Computed values

* the gas-phase dissociative ionization e⁻ + AuS → Au⁺ + S + 2 e⁻: PBE0-D3(BJ)//ωB97X-D3(BJ) (remark: not checked against measurements; includes a large, rough spin-orbit shift) thermodynamic threshold (T = 0 K) 12.03 eV
* amorphous HfO2 with 6.7 OH/nm², (tert-butyl)phosphine adsorbed, cell footprint 1.19 nm²: HSE06-D3(BJ)//r2SCAN+rVV10 (remark: not checked against measurements; one patch of a glass that a learned potential made) adsorption energy of the intact molecule, negative when bound -1.22 eV
* SiH2I/IrSi(011), Si-terminated, axes b < a < c: RPBE//rev-vdW-DF2 (remark: the same calculation in rev-vdW-DF2 missed its lab check; some starts fell apart, so it may be short-lived) E_form (ref. SiH4(g), HI(g), H2(g)) -1.75 eV
* tetragonal Al3Ru2 (I4/mmm, no. 139), off-center F on the Al site, 2a sublattice of Al: DFT-PBEsol (remark: not checked against measurements) defect formation energy relative to the lowest-energy F site at the Ru-rich limit where a native defect becomes spontaneous 2.15 eV, defect formation energy relative to the lowest-energy F site at the Al-rich limit where a native defect becomes spontaneous 5.51 eV, defect formation energy relative to the lowest-energy F site, with chemical potentials halfway between their extremes 3.69 eV
* V_Si near the interface of SiO2 on the polar faces of 4H-SiC, in 4H-SiC, 3.2 Å from interface 1 on the Si face (0001) facing SiO2, bonded to 4 C: DFT (r2SCAN) (remark: one site in one model; shallow levels aren't counted; the defect moves or rebonds away from this site) most stable defect charge state at the valence-band edge of 4H-SiC 2 e, stable defect charge in the n-type limit (EF = E_CBM) of 4H-SiC -3 e
* S in place of one Si atom 3.5 Å below the Ni-terminated δ-Ni2Si(100) surface, axes b < a < c: rev-vdW-DF2 height of S relative to the top atomic plane of the clean surface -3.18 angstrom, Δr(S) relative to the lattice site 0.41 angstrom, shortest S–Ni distance 2.16 angstrom, QTAIM charge of S -0.57 e, maximum host-atom displacement Δr_max 0.47 angstrom
* Mg on W's site in free-standing monolayer 2H-WSe2: hybrid DFT (HSE06) (remark: such sites, shapes and spins missed their lab check) net spin magnetic moment (q = +1) 1 Bohr magnetons, distance from Mg to the nearest Se atom, charge state q = +1 2.62 angstrom, Mg Bader charge, charge state +1 1.66 e, distance from Mg to the nearest Se atom, charge state q = 0 2.60 angstrom, Mg Bader charge, charge state 0 1.66 e, distance from Mg to the nearest Se atom, charge state q = -1 2.62 angstrom
* clean W(110) surface, reaction Mo(CO)6 → Mo(CO)5* + CO* at a full inhibitor layer of butanal (bound by butanal → C4H7O* + ½ H2; 4.0 per nm²), 1.48 nm² surface unit cell, gas-phase pressure of 10 Pa: transition-state theory on r2SCAN+rVV10 (remark: not checked against measurements; from a constrained structure, not a true saddle; the inhibitors move aside, over an unknown barrier; the product can fall back, so it assumes a further step that takes 1 s; with estimated vibrations) log10 of the net rate per site in s⁻¹ at 150 °C, ignoring competing reactions -10.8, log10 of the net rate per site in s⁻¹ at 250 °C, ignoring competing reactions -9.3, log10 of the net rate per site in s⁻¹ at 350 °C, ignoring competing reactions -9.6
* indium-doped wurtzite GaN (33.3% of cation sites), single-domain (0001) epitaxial film, +3% biaxial strain, alloy modeled by one Ga32In16N48 SQS: DFT-PBEsol (remark: the same calculation in r2SCAN+rVV10 missed its lab check) d33,f along the film normal 5.21 pm/V
* an adlayer of SiH on Ru(10-15), 1.35 nm² cell: rev-vdW-DF2 (remark: a forced packing, past saturation) Φ(θ = 17.7 nm⁻²) 4.15 eV, layer-averaged Bader charge of the adsorbates at a surface density of 17.7 nm⁻² 0.37 e
* isolated Co adatom on Cl-covered Si(111) (Cl bound 1:1 to the top-layer Si atoms): HSE06//r2SCAN+rVV10 (remark: the same calculation in r2SCAN+rVV10 missed its lab check on barriers; the adatom is metastable, as it's lower once it enters or rearranges the surface; it may sink or react before it hops; it lies within the top layers, so is no ordinary adatom) ΔE_hop, easy direction 0.337 eV
* amorphous Si3N4, reaction Si-N + NH3 → Si-NH2 + H-N of one molecule with one Si-N bond, at one 1.65 Å bond picked for a low transition state and for a low product, with the attacked Si bonded to 4 N, and the leaving N to 3 Si at angles of 118° and 132° to the bond: transition-state theory on r2SCAN+rVV10 (remark: not checked against measurements; a learned potential made the glass; may be several orders of magnitude too high; the attacked bond doesn't fully break; no tunnelling or back reaction) intrinsic rate constant at 25 °C with the molecule in place at the bond (log10 of the value in s⁻¹) -7.5, log₁₀ k_eff (effective rate per bond in s⁻¹, equilibrium with 1 bar gas, 25 °C) -7.5
* the reaction CHNCH* → HCN* + CH* on Al/Ir-terminated IrAl(110): harmonic transition-state theory on RPBE//rev-vdW-DF2 log₁₀ of the forward rate constant kf (s⁻¹) at 200 °C -2.6, log₁₀ of the forward rate constant kf (s⁻¹) at 300 °C 0.1, log₁₀ of the forward rate constant kf (s⁻¹) at 400 °C 2.1, log10 of the reverse rate coefficient in s⁻¹ per surface site at 300 °C, for unit coverages of the reacting species 4.6
* monoclinic Al7ScN8 (Cm, no. 8), Cr-on-Sc substitution (CrSc), ordered phase of the alloy: DFT (r2SCAN) Bader charge on Cr for defect charge state q = +3 1.91 e, Bader charge on Cr for defect charge state q = +2 1.84 e, Bader charge on Cr for defect charge state q = +1 1.75 e, Bader charge on Cr for defect charge state q = 0 1.58 e, Bader charge on Cr for defect charge state q = -1 1.28 e, Bader charge on Cr for defect charge state q = -2 0.88 e
* gaseous YCl3(OH2), name: aquatrichloroyttrium: ωB97X-D3(BJ) maximum Cl-Y-O angle 110 °
* the gas-phase dissociation AlHI2⁻ → AlHI + I⁻: ωB97M-V//ωB97X-D3(BJ) (remark: not checked against measurements) dissociation energy (T = 0 K) 1.80 eV
* gas-phase reaction RhF2 → RhF + F: ωB97M-V//PBE0-D3(BJ) (remark: not checked against measurements; spin-orbit coupling is treated only roughly; the program warned about an electronic state) bond dissociation enthalpy at 298 K 421.3 kJ/mol, Gibbs free energy of reaction at 298 K and 1 bar 383 kJ/mol, Gibbs free energy of reaction at 500 K and 1 bar 357 kJ/mol, Gibbs free energy of reaction at 700 K and 1 bar 330 kJ/mol
* gas-phase dissociative electron attachment e⁻ + MgEt(OH) → MgEt⁻ + OH: r2SCAN-D4//ωB97X-D3(BJ) (remark: not checked against measurements) thermodynamic threshold (T = 0 K) 3.76 eV
* clean Cu(111) surface, reaction HfCp(NMe2)3 → C11H22HfN3* + H* (by C-H scission; HfCp(NMe2)3 = (cyclopentadienyl)tris(dimethylamido)hafnium) at a full inhibitor layer of 3-hexyne (bound by hexyne → C6H9* + ½ H2; 2.7 per nm²), 1.48 nm² surface unit cell, gas-phase pressure of 10 Pa: transition-state theory on rev-vdW-DF2//r2SCAN+rVV10 (remark: not checked against measurements; a product has no bond to the surface, and might desorb; an unconfirmed saddle; assumes that the H is carried off; the inhibitors move aside, over an unknown barrier; with estimated vibrations) log10 of the net rate per site in s⁻¹ at 150 °C, ignoring competing reactions -13.9, log10 of the net rate per site in s⁻¹ at 250 °C, ignoring competing reactions -11.8, log10 of the net rate per site in s⁻¹ at 350 °C, ignoring competing reactions -10.3
* amorphous In-Ga-Zn-O (In:Ga:Zn = 1:1:2), Zn atom (neighbours O at 1.94, 1.98, 2.17 and 2.26 Å; nearest metal Ga at 2.72 Å; 2.15 Å from the defect) at an O vacancy (charge +1; the missing O was bonded to 1 In, 1 Ga and 2 Zn; nearest metals Zn at 2.2 Å, Ga at 2.3 Å, In at 2.5 Å, Zn at 2.7 Å and Zn at 2.9 Å): LAK on r2SCAN geometries (remark: not checked against measurements; a learned potential made the glass; the isotropic part lacks core polarization; this form is never the stable one in HSE06) contact hyperfine coupling to the Zn-67 nucleus 104 MHz, zinc-67 principal hyperfine parameter A of smallest magnitude 94.0 MHz, principal value of A(⁶⁷Zn) with the second-largest magnitude 102 MHz, largest-magnitude principal component of the zinc-67 hyperfine interaction 117 MHz
* atomic I adsorbed on Si-terminated TaSi2(10-12): rev-vdW-DF2 (remark: this method missed its lab check on binding energies; the surface itself rearranges) G_ads (harmonic), 10 Pa, 200 °C -1.76 eV, G_ads (harmonic), 10 Pa, 300 °C -1.55 eV, G_ads (harmonic), 10 Pa, 400 °C -1.34 eV
* wurtzite AlN (P63mc, no. 186), Sn-on-Al substitution (SnAl): G₀W₀@r2SCAN + r2SCAN relaxation energies (remark: the host's gap may be too narrow; not converged with the cell's size; not checked against measurements) (+1/−1) CTL above the VBM 4.84 eV
* bare (110) face of NiAl, reaction RuCp2 → Ru(C5H5)* + C5H5* (RuCp2 = bis(cyclopentadienyl)ruthenium), cell footprint 0.92 nm²: optB88-vdW//r2SCAN+rVV10 (remark: not checked against measurements; other bonds change too) ΔE_rxn (separated reactants → adsorbed products, surface annealed) -0.53 eV
* a-InZnO (In:Zn = 1:1), Zn atom (bonded to 4 O; 2.54 Å from the defect) at an O vacancy holding two H (charge +2; as one H on metal and a hydroxyl; the missing O was bonded to 3 In and 1 Zn; nearest metals Zn at 1.9 Å, In at 2.2 Å, In at 2.2 Å, In at 2.7 Å and Zn at 3.3 Å): DFT (r2SCAN) (remark: such values missed their lab check; a learned potential made the glass; the structure isn't a minimum in HSE06) QCC C_Q for Zn-67 9.7 MHz, quadrupolar asymmetry parameter ηQ 0.33